Computed values

Task: estimate the PBEsol ΔSCF on r²SCAN+rVV10 geometries result for a C atom (bonded to H and 2 C, and to Ru of the surface; C-C 1.44 to 1.46 Å, C-surface Ru 2.24 Å) of intact adsorbed Ru(acac)3 on bare Ru(0001) (coverage 0.63 per nm²) (remark: its lab check passed, but had no case like this; partly dissociated, with a bond stretched by over 18%).
Answer: core-level C 1s binding energy (from the Fermi level, calibrated to one measured line) 284.37 eV

Task: estimate the RPBE//rev-vdW-DF2 result for the reaction AlI3* → AlI2* + I* on Al-terminated Al3Ta(110) precovered with 17.9 Ta per nm² (1.4 nm² cell) (remark: further bonds break past the saddle).
Answer: energy of the transition state relative to the gas-phase reactant -3.10 eV and energy of the transition state less that on the clean surface, both relative to the gas -1.77 eV

Task: estimate the LC-ωPBE-D3(BJ)/SMD//B3LYP-D4 result for aqueous Si–Si hydrolysis of the silicon model cluster SiH2(SiH3)–SiH3 (no further explicit waters, etchant at 1 mol/L, direct path with no adduct) (remark: this method missed its lab check; the change with temperature is unreliable).
Answer: log10 of the Eyring rate per bond in s⁻¹ (80 °C, in pure water) -16.4 and log10 of the Eyring rate per bond in s⁻¹ (160 °C, in pure water) -11.8

Task: estimate the r²SCAN on HSE06 geometries result for the complex formed by Sc incorporated on the Hf sublattice and Mg incorporated on the Hf sublattice in polar orthorhombic hafnium oxide [Pca2_1] (charge 0, spin 1/2, about C1 symmetry, nucleus: Hf with 7 O at 2.07 to 2.23 Å, 2.12 Å from the atom with the most spin) (remark: a lower, rearranged state exists; the electron may be partly the host's own).
Answer: net spin on the atom (in its Voronoi cell) -0.013 electrons

Q: What does r²SCAN give for vacancy-mediated Co diffusion in zirconium carbide [Fm-3m] (on C's site, paired with a vacancy of C)?
A: The magnetic moment of Co (in the lowest state) is 1.37 μB, the relaxation volume (in the lowest state) is 11.1 Å³ and the shortest Co-Zr distance (in the lowest state) is 2.45 Å.

Q: What does r²SCAN+rVV10//rev-vdW-DF2 give for the reaction Co(CO)4(g) + 6 SiH2I2(g) → CoSi2(s) + 4 SiHI3(g) + 4 CO(g) + 4 H2(g) (remark: this method missed its lab check, putting depositions too far uphill)?
A: The electronic reaction energy is 0.85 eV, the reaction free energy with each gas at 1 bar (200 °C) is -2.01 eV, the reaction free energy with each gas at 1 bar (300 °C) is -2.54 eV and the reaction free energy with each gas at 1 bar (400 °C) is -3.08 eV.

Q: What does optB88-vdW//rev-vdW-DF2 give for the reaction Mo(PF3)* → Mo* + PF3* on Si-terminated hexagonal MoSi2(10-11) (remark: the same calculation in rev-vdW-DF2 missed its lab check; only an estimate, as no saddle converged)?
A: The activation barrier from the adsorbed reactant is 1.11 eV.

Q: What does HSE06-D3(BJ) on r²SCAN+rVV10 geometries give for a bilayer of HfSSe (Se-Hf-S from the bottom) on HfS2 midway between AbC AcB and AbC BaC stacking (sites lettered from the bottom, anions in capitals, strained to a common lattice) (remark: not checked against measurements; sensitive to the layer spacing, which this method didn't relax)?
A: The energy relative to AbC AcB stacking is 20.54 meV per unit cell.

Q: What does HSE06 on r²SCAN geometries give for an O atom (bonded to 1 In, 1 Ga and 2 Zn; 3.75 Å from the defect) at interstitial H (charge +1; as a hydroxyl; nearest metals Ga at 2.3 Å, Ga at 2.4 Å, Zn at 2.5 Å, Zn at 2.9 Å and Ga at 3.1 Å) in non-crystalline In–Ga–Zn oxide with [In]:[Ga]:[Zn] = 1:3:2 (remark: such values missed their lab check; a learned potential made the glass; includes a lasting rearrangement of the glass)?
A: The quadrupole coupling C_Q of ¹⁷O is 2.63 MHz.

Q: What does B3LYP-D4/C-PCM with no outer waters give for [Fe(NO3)(OH)(H2O)4] (solvent: water) (octahedral, quintet, ligand bound by 1 O; ligand, in any protonation state: nitrate)?
A: The O-H bond length of the most positive H is 0.971 Å, the zero-point energy is 328.0 kJ/mol and the coordination number of Fe is 6.

Q: What does HISS give for interstitial H in amorphous In-Ga oxide (In:Ga = 1:2) (180-atom sample no. 1) (remark: a learned potential made the glass; the activation energy is too high, to judge by measurements)?
A: The long-range migration barrier from the deepest site (charge +1) is 1.40 eV.

Q: What does r²SCAN+rVV10 give for a free-standing (101) film of 6 cation layers cut from tetragonal (P42/nmc) ZrO2 (indexed on a 3.6 × 3.6 × 5.2 Å cell, bare, doped with 1 N for O and 1 F for O per 45 Å² cell, dopants in the outermost cation layer) (remark: not checked against measurements)?
A: The mean change on doping in the bond vectors of cation layer 1 (counted from the face near the dopants) is 0.20 Å, the mean change on doping in the bond vectors of cation layer 2 (counted from the face near the dopants) is 0.07 Å, the mean change on doping in the bond vectors of cation layer 3 (counted from the face near the dopants) is 0.02 Å, the mean change on doping in the bond vectors of cation layer 4 (counted from the face near the dopants) is 0.01 Å, the mean change on doping in the bond vectors of cation layer 5 (counted from the face near the dopants) is 0.00 Å and the mean change on doping in the bond vectors of cation layer 6 (counted from the face near the dopants) is 0.01 Å.

Task: estimate the r²SCAN+rVV10 result for a surface O atom (bonded to 5 La; 3.3 Å below the adsorbate-free surface's top heavy atom; one of 2 alike) beside reacted H2S (split into SH (on La) and H (on O)) on hydroxylated hexagonal La2O3(0001), with 10.0 OH per nm² (coverage 0.83 per nm²) (remark: one of several forms of this termination; the surface is metastable, as it has a lower form; other products may be lower).
Answer: shortest bond length O-La 2.38 Å and longest bond length O-La 3.04 Å

Q: What does PBEsol on r²SCAN geometries give for an K atom occupying an Zr site in amorphous ZrB2 (mean over sites) (remark: not checked against measurements; a learned potential made the glass)?
A: The substitution energy (against bulk K and bulk Zr) is 5.15 eV.

Q: What does r²SCAN+rVV10//rev-vdW-DF2 give for the reaction 5 Al(CH3CH(CH2)CH3)3(g) + Ti(N(CH3)2)2Cl2(g) → Al3Ti(s) + 2 AlCl(g) + 15 CH3C(CH2)CH3(g) + 2 CH3NCH2(g) + 17/2 H2(g) (remark: this method missed its lab check, putting depositions too far uphill)?
A: The electronic reaction energy is 18.12 eV, the reaction free energy with each gas at 1 bar (200 °C) is 0.58 eV, the reaction free energy with each gas at 1 bar (300 °C) is -2.52 eV and the reaction free energy with each gas at 1 bar (400 °C) is -5.64 eV.

Q: What does rev-vdW-DF2 give for the reaction CC(O)CC(CF3)O* → CCCC(CF3)O* + O* on Al/Cu-terminated θ-CuAl2(101) (remark: not checked against measurements; the surface itself rearranges)?
A: The reaction energy (each species adsorbed separately) is -0.75 eV.

Task: estimate the ωB97M-V/SMD//B3LYP-D4 with no outer waters result for the reaction [Ga(H2O)6]³⁺ + C5H8NO2⁻ ⇌ [Ga(C5H8NO2)(H2O)4]²⁺ + 2 H2O in aqueous solution (ligand, in any protonation state: L-prolinate) (remark: this method missed its lab check; the method's mean absolute error on like measurements is 9.3 log units).
Answer: log10 of the binding constant at 25 °C 21.9 and standard Gibbs energy of reaction at 25 °C -124.8 kJ/mol

Q: What does r²SCAN with HSE06 band edges give for an Au interstitial in zirconium silicate [I4_1/amd] (remark: a lower state may be missing; a charge may not be stable; the carriers may be the host's own; a further charge may be stable)?
A: The highest stable charge is 4 e.

Task: estimate the GGA-PBEsol result for Fe_5/β-Si3N4(10-10), NH2 density 4.5 nm⁻², NH density 4.5 nm⁻² (lowest form found, unreacted with the surface) (remark: the same calculation in r2SCAN+rVV10 missed its lab check; may include a change of the surface itself; rests on an intact structure that is metastable against reacting with the surface).
Answer: binding energy per atom against isolated adatoms (positive if bound) 2.32 eV

Q: What does r²SCAN+rVV10 give for the reaction CBr4(g) → CBr3* + Br* (dissociative adsorption; CBr3 goes to the Al atom and Br to the N atom) at two bonded surface atoms (bare Al and bare N) on clean AlN(10-10) surface (1.23 nm² cell) (remark: its k-points omit Γ, so the gap may be too wide)?
A: The highest occupied level of the slab (before the step, relative to vacuum) is -5.84 eV and the lowest unoccupied level of the slab (before the step, relative to vacuum) is -2.42 eV.

Task: estimate the rev-vdW-DF2//r²SCAN+rVV10 result for the removal of one surface atom as AuO(g) on O-adsorbed Au(111) (θ = 27.5 O/nm², initially adsorbate-free surface) (0.87 nm² cell) (remark: not checked against measurements; a rebuilt layer, which a real surface needn't reach; an upper bound).
Answer: removal energy (at the easiest site found, with any ligands taken from the surface) 4.84 eV

Task: estimate the rev-vdW-DF2//r²SCAN+rVV10 result for the reaction O-H* + As(NMe2)3 → O-As(NMe2)2* + HNMe2 (first ligand exchange) on hydroxylated α-Al2O3(0001), with 15.3 bridging OH per nm² (1.37 nm² cell) (remark: r2SCAN+rVV10 missed its lab check on barriers; includes a rearrangement after desorption).
Answer: overall barrier (largest rise from any state to a later one, desorption included) 1.04 eV

Task: estimate the r²SCAN result for substitutional Bi on the Ti site at the maximum of the generalized stacking fault energy (GSFE) curve for 1/3[-12-10] slip on the (10-10) plane in titanium [P6_3/mmc] (remark: not checked against measurements; this method probably overstates the magnetism).
Answer: segregation energy (on the site nearest the fault plane, negative if bound) -0.243 eV and segregation energy (on the lowest site near the fault, negative if bound) -0.521 eV

Q: What does r²SCAN give for decohesion at a (111) layer of interstitial hydrogen atoms in rhodium [Fm-3m] (31.98 H per nm² or 2 per primitive cell of the plane, neutral cell, cut between atomic planes 2.19 Å apart) (remark: not checked against measurements; the guests' form in the crystal is probably only metastable)?
A: The change in the rigid work of separation per H atom (from the pure crystal's) is -0.37 eV, the peak traction (in rigid separation) is 21.8 GPa and the relative change in the peak traction (from the pure crystal's) is -36.6 %.